Computed values

According to HSE12s, the Ba4AsSe2(010) surface (Cmcm) (15.1 Å film) has a work function φ of 2.37 eV.